Computed values

At the r2SCAN level, the (10-10) face of Al3 Au1 Sc2 [P63/mmc, hexagonal] (9.3 Å slab) shows an electron work function of 3.55 eV.
At the PBEsol level, Fr2CuF5 [P4/mmm] (remark: doubtful) shows a Hill shear modulus of 10.63 GPa, a polycrystalline Young's modulus (Hill) of 27.77 GPa, a second-order elastic constant C11 of 40.00 GPa, a second-order elastic constant C12 of 6.82 GPa, a second-order elastic constant C13 of 21.50 GPa and a second-order elastic constant C33 of 40.20 GPa.
According to PBEsol, a neutral Cu vacancy (next to 4 Al, 4 Cu and 4 Nb) in Al3 Cu3 Nb1 Ta1 [P4mm, tetragonal] (simulation box of 32 atoms) has a DOS near E_F (about ±0.4 eV) of 0.551 states/eV per atom.
According to PBEsol+SOC, the (001) face of Ga1 Sc1 Ta1 [P4/nmm, tetragonal] (14.9 Å slab) has an electron work function of 3.58 eV.
According to N12, rock salt GaTe (remark: doubtful) has a DOS near E_F (about ±0.4 eV) of 0.457 states/eV per atom.
At the r²SCAN+D3(BJ) level, a 2D form of Mo2 S3 Se3 Ta1 [Cm, monoclinic] (2-layer slab) shows a DOS near E_F (about ±0.2 eV) of 0.338 states/eV per atom.
According to HSE06, substitutional Zr on the Ru site in Ba2 La1 O6 Ru1 [P-1, triclinic] (1 out of 4) (remark: not the ground state) has a calculated largest gap near E_F of 0.794 eV, a calculated energy gap between occupied and unoccupied states of 0.336 eV, a total magnetic moment per cell of 8 Bohr magnetons and a highest spin magnetic moment among all atomic sites of 1.846 Bohr magnetons.
At the PBEsol level, Br4 Cl2 K1 Mg1 Sb1 [C2, monoclinic] shows an incompressibility of 14 GPa.
According to PBEsol, substitutional I on the Se site (site 4 of 6) in Cd5 Hg1 Se6 [Cm, monoclinic] (1 out of 18) has a substitutional energy of 0.58 eV.
According to PBE0, As substituting for Al in β-Al2TiO5 [Cmcm] (1 in 12) has a calculated largest gap near E_F of 3.467 eV and a calculated energy gap between occupied and unoccupied states of 3.467 eV.
At the PBEsol level, the (100) face of Ga1 Mg1 Ru1 [Amm2, orthorhombic] (10.5 Å slab) shows an electron work function of 4.26 eV.
At the r2SCAN level, the (11-20) face of Ba1 La2 Pt1 [R-3m, rhombohedral] (6.3 Å slab) shows an electron work function of 2.65 eV.